r2SCAN-D4/SMD//B3LYP-D4 run on H₂O₂/F⁻-mediated oxidation of the Ge-Ge bond of Ge(GeH₃)₂(OH)-GeH₃ (cluster model for Ge) in water, stepwise oxidation by 1 molar preassociated etchant with 3 added explicit waters (remark: this method missed its lab check) finished: G(reactant complex) − G(separated reactants) at 25 °C = 5.2 kJ mol⁻¹, G(adduct intermediate) − G(separated reactants) at 25 °C = 66.1 kJ mol⁻¹, Gibbs free energy change from the separate reactants to transition state 2 (Ge–O bond formation, Ge–Ge and O–O bond rupture, H transfer) at 25 °C = 85.9 kJ mol⁻¹, relative Gibbs energy of the post-reaction complex (25 °C, separated reactants as zero) = -347.2 kJ mol⁻¹
DD-RSH-CAM run on ordered GeSe₀.₇₅S₀.₂₅ (#2), Pb incorporated on the Ge sublattice (PbGe), at the 2i position of the ordered alloy, a site surrounded by 1 S and 2 Se atoms at 2.53 Å on average finished: stable dopant charge state q (the only one) = 0.00 e
PW6B95-D3(BJ)//ωB97X-D3(BJ) run on protolysis reaction ReF₆(g) + (CH₃)₂NNH₂(g) → Re(CH₃N(CH₃)NH)F₅(g) + HF(g) (remark: the same calculation in ωB97M-V missed its lab check on transition metals' reaction enthalpies; strong spin-orbit coupling is left out) finished: reaction enthalpy ΔHr (298 K) = -105.6 kJ mol⁻¹
r²SCAN run on zinc blende indium monophosphide, pair made of O incorporated on the P sublattice and O incorporated on the P sublattice (OP–OP), charge +2, C2v symmetry, local vibrational mode: the highest of 6, shared by the defect's O and O (remark: the structure may be metastable in r2SCAN) finished: mode frequency (harmonic) = 418 cm⁻¹, vibrational wavenumber in the harmonic approximation using a cell with 64 sites and a single k point = 422 cm⁻¹, ω_harm (¹⁸O substituted for ¹⁶O at both defect O atoms) = 395 cm⁻¹
rev-vdW-DF2 run on adsorbed CH₃CHOH on the rhodium (111) surface already bearing 1.9 methylcyclopentadienyl groups per square nanometer, A = 1.57 nm² finished: total net Bader charge summed over the adsorbate atoms = -0.14 e, work-function difference between the surface with and without the adsorbate = -0.03 eV, highest harmonic vibrational frequency of the adsorbate = 3336 cm⁻¹
PBEsol run on an SnS-type monolayer of SnGeSe2 (Ge and Se above, Sn and Se below), relaxed from a polar start (remark: not checked against measurements) finished: lattice parameter in the armchair direction = 4.247 Å, a_zigzag = 4.073 Å, thickness d (outermost atomic plane to outermost atomic plane) = 2.68 Å, polar displacement of the metal atoms along the armchair direction = 0.259 Å, 2D in-plane polarisation = 252 pC/m, vacuum-to-vacuum electrostatic potential step (top minus bottom) = -0.395 V
HSE06 run on interstitial O near the interface of amorphous Al2O3 on amorphous In3GaZn2O8, 3.6 Å into the amorphous Al2O3 from interface 1, bonded to 1 Al + 1 In + 1 O at charge +1, bonded to 3 Al at charge -2 (remark: one site in one model; this method missed its lab check) finished: isotropic O-17 hyperfine coupling constant of the atom with the largest spin density, charge state -1 = -55.3 MHz
r²SCAN run on beta-gallium sesquioxide, pair made of Ca incorporated on the Ga sublattice and Si incorporated on the Ga sublattice (CaGa–SiGa), charge 0, at a 6-fold site of Ga and a 4-fold site of Ga, C1 symmetry, local vibrational mode: the highest of 4, mainly a stretch of O-Si finished: normalized kinetic energy distribution (KED) weight in the mode for a neighboring O atom 1.61 Å away from the defect's Si = 0.63, fraction of the mode's kinetic energy localized on the defect's Si atom = 0.34
harmonic transition-state theory on RPBE//rev-vdW-DF2 run on RuCl₂(CO)₃* → RuCl₂(CO)₂* + CO* on Al-terminated RuAl(100) with 3.7 C₂H₅ nm⁻² preadsorbed, A = 1.07 nm² (remark: the layer rearranges into a higher form than its reference, and a lower one may exist; may be too fast, as any rise to the separated fragments isn't counted) finished: log10 of the rate constant of the forward reaction in s⁻¹ at 200 °C = -1.2, log10 of the rate constant of the forward reaction in s⁻¹ at 300 °C = 1.0, log10 of the rate constant of the forward reaction in s⁻¹ at 400 °C = 2.6
ωB97X-D3(BJ) run on the transition state of the gas-phase reaction Hf(CH3)2Cp2 + cyclo[OSiH2OSiH2OSiH2OSiH2] → Hf(OSiH2OSiH2OSiH2OSiH2(cyclo[CHCHCHCHCH]))(CH3)2Cp, singlet path; second reactant: a molecular model of a siloxane ring of four Si; surface modeled: silica (remark: another of the model's groups binds in the highest saddle, which may lie too low) finished: r(Si–C) for the bond being formed = 2.27 Å, MBO of the forming Si–C bond = 0.50
r2SCAN+rVV10 run on bare (0001)-oriented β-Si₃N₄ surface, band of the rock of CH3 bonded to Si (the 3rd highest in wavenumber of 3 such; one mode per cell) at the reacting site after the step SiMe3(NMe2) → SiMe3* + NMe2*, simulation cell of 1.5 nm² (remark: not checked against measurements; the product may have lower forms) finished: IR intensity per cell with the field normal to the surface = 0.7 km/mol
HSE06 at r2SCAN's lattice run on alpha-aluminum(III) oxide, pair made of Ge incorporated on the Al sublattice and Si incorporated on the Al sublattice (GeAl–SiAl), charge -2, C3 symmetry, local vibrational mode: the highest of 2, 2-fold degenerate (remark: its lab check passed, but had no case like this) finished: mode frequency (harmonic) = 993 cm⁻¹
r2SCAN+rVV10 run on OH-terminated α-cristobalite SiO₂(101) with 4.9 single Si-OH groups per nm², band of the antisymmetric C-H stretch of CH3 bonded to O (6 modes per cell) at the reacting site before the step O-Hf(OMe)3* → O-HfH(OMe)2* + H2C=O (earlier: Hf(OMe)4 monomer binds at O-H and loses OMe as MeOH), simulation cell of 1.6 nm² (remark: such values missed their lab check in r2SCAN+rVV10) finished: ν̃_harm of the band's lowest-wavenumber component = 3053 cm⁻¹, harmonic frequency ω of the band's highest-frequency mode = 3075 cm⁻¹
RPBE run on 6-atom Ni cluster on TiN(111) terminated by a complete F layer at the positions of the next N layer, lowest-energy structure found, unreacted with the surface (remark: the same calculation in r2SCAN+rVV10 missed its lab check; a larger cell may hold a lower, longer shape; rests on an intact structure that is metastable against reacting with the surface; an idealized termination) finished: per-atom dissociation energy of the supported cluster into isolated adatoms = 1.44 eV, dissociation energy for loss of one atom as an isolated adatom = 2.39 eV, energy per atom above the bulk-metal reference = 1.87 eV, Eb/n relative to isolated gas-phase atoms (positive = bound) = 2.26 eV, splitting energy into 4-atom + 2-atom adsorbed clusters = 3.13 eV, splitting energy into 3-atom + 3-atom adsorbed clusters = 3.49 eV
PBEsol run on adsorbate-free Mo(110), band of the umbrella of CH3 bonded to Mo and Si (mixed with the antisymmetric deformation of CH3 bonded to Mo and Si; 3 modes per cell) at the reacting site after the step SiHMe3 → SiMe3* + H*, simulation cell of 1.1 nm² (remark: not checked against measurements; the product may have lower forms) finished: IR intensity per cell with the field normal to the surface = 4.5 km/mol
r²SCAN run on amorphous multicomponent oxide with In, Ga and Zn cations in a mole ratio of 1:2:1, Zn atom (neighbours O at 1.85, 1.88, 2.13 and 2.25 Å; nearest metal Ga at 3.03 Å; 2.21 Å from the defect) at an O vacancy (charge +2; the missing O was bonded to 2 Ga and 2 Zn; nearest metals Ga at 2.1 Å, Zn at 2.2 Å, Zn at 2.5 Å, Ga at 2.6 Å and Ga at 3.4 Å) (remark: such values missed their lab check; a learned potential made the glass; the sign means little, as η is near 1) finished: ⁶⁷Zn quadrupolar coupling constant C_Q = 47.1 MHz, quadrupolar asymmetry parameter ηQ = 0.97
PBEsol on HSE06 geometries run on monoclinic zirconium(IV) oxide, Ni incorporated on the Zr sublattice (NiZr), charge -2, spin 1, about C1 symmetry, nucleus: Zr with 7 O at 1.97 to 2.33 Å, 3.8 Å from the atom with the most spin (remark: hardly checked against measurements for such a metal; the isotropic part lacks core polarization) finished: ⁹¹Zr dipolar hyperfine term T (A∥ = a_iso + 2T) = -0.71 MHz
PBEsol on r2SCAN+rVV10 geometries run on perovskite BaTiO3 with 1 In for Ti and 1 interstitial H in 8 formula units, lowest arrangement found, stress-free, space group P1, pseudocubic axes a ≤ b ≤ c (remark: not checked against measurements) finished: average Born effective charge of In along the a axis = 4.14 e, average Z*bb(In) = 4.23 e, avg. In Born effective charge (BEC, cc component) = 4.26 e, average Born effective charge of O along the a axis = -2.89 e, average Z*bb(O) = -2.82 e, avg. O Born effective charge (BEC, cc component) = -2.71 e
LAK on r2SCAN geometries run on amorphous multicomponent oxide with In, Ga and Zn cations in a mole ratio of 2:3:1, O atom (bonded to 2 In, 1 Ga and 1 Zn; 3.36 Å from the defect) at an O vacancy (charge 0; the missing O was bonded to 1 In and 2 Ga; nearest metals Ga at 1.6 Å, In at 1.7 Å, Ga at 2.2 Å, Zn at 2.9 Å and In at 3.1 Å) (remark: such values missed their lab check; a learned potential made the glass; the sign means little, as η is near 1) finished: C_Q (e²qQ/h) of ¹⁷O = 1.92 MHz
r²SCAN run on LiF (Fm-3m), cleavage on the (211) plane, cut between atomic planes 0.81 Å apart, with Li and F outermost on both sides (remark: on a k-mesh that may miss the band edges) finished: computed energy gap Eg with the separation across the cleavage plane rigidly increased by 0.15 Å = 10.07 eV, computed energy gap Eg with the separation across the cleavage plane rigidly increased by 0.3 Å = 9.63 eV, computed energy gap Eg with the separation across the cleavage plane rigidly increased by 0.45 Å = 9.09 eV, computed energy gap Eg with the separation across the cleavage plane rigidly increased by 0.6 Å = 8.50 eV, computed energy gap Eg with the separation across the cleavage plane rigidly increased by 0.68 Å = 8.18 eV, computed energy gap Eg with the separation across the cleavage plane rigidly increased by 0.8 Å = 7.70 eV
TASK run on interstitial O near the interface of SiO₂ with the polar 4H-SiC faces, (0001) and (000-1), 7.2 Å into 4H-SiC from interface 1, Si face (0001) of 4H-SiC against SiO₂, bonded to 1 C + 2 Si at charge +2 and to 4 Si at charge -2 (remark: one site in one model; the same calculation in HSE06 missed its lab check) finished: thermodynamic charge-state transition energy (0/-2) measured from the valence band top of 4H-SiC = 2.17 eV
r²SCAN run on amorphous gallium zinc oxide with an atomic Ga:Zn ratio of 1:5, Zn atom (bonded to 3 O and 1 H; to 4 O without the defect; 1.61 Å from the defect) at an O vacancy holding one H (charge +1; as H on metal; the missing O was bonded to 4 Zn; nearest metals Zn at 1.6 Å, Zn at 2.0 Å, Zn at 2.1 Å, Zn at 2.9 Å and Zn at 3.5 Å) (remark: not checked against measurements; a learned potential made the glass; without the cell's charged background, about 0.2 eV higher per unit of positive charge; with the core hole its sign may differ) finished: initial-state Zn 1s core-level shift (CLS) from the mean Zn binding energy in the defect-free film = 0.58 eV, change in the atom's initial-state Zn 1s binding energy on introducing the defect = 0.43 eV
r2SCAN+rVV10 run on adsorbate-free Ru(0001), band of the Ti-N stretch of N bonded to two C and Ti (one mode per cell) at the reacting site after the step Ti(NMe2)4 → Ti(NMe2)3* + NMe2*, simulation cell of 1.0 nm² (remark: not checked against measurements; the product may have lower forms) finished: IR intensity per cell with the field normal to the surface = 13 km/mol
r2SCAN+rVV10//rev-vdW-DF2 run on O₂ dissociation (O₂* → 2 O*) on Ir(111) with 1.9 preadsorbed Cp ligands per nm², A = 1.61 nm² (remark: the same calculation in rev-vdW-DF2 missed its lab check on clean surfaces' barriers; the layer has a lower arrangement that the search missed) finished: activation energy of the reverse reaction from the separately adsorbed products = 2.65 eV